Calculations on a neutral Cu vacancy in CsCu2Br3 (Cmcm) (Cu-rich) with r²SCAN+rVV10 yield a formation energy before geometry optimization of -0.03 eV.
Calculations on a Zr-on-Y substitution (Zr_Y) in YAgTe₂ (P4̄2₁m) (under the most favorable growth conditions for the defect) with r²SCAN+rVV10 with HSE06 band edges yield a formation energy with the Fermi level at midgap of 0.95 eV.
With r²SCAN, we obtain for the (10-11) surface of Mg2Ni3Si (R-3m) (ending in Ni2Si over Mg) a work function Φ of 5.0 eV.
Calculations on the C–Ca complex (C_O–Ca_Zr) in m-zirconium oxide with PBE0 yield a (−1/−2) CTL above the VBM of 4.03 eV and a (−2/−4) CTL above the VBM of 4.11 eV.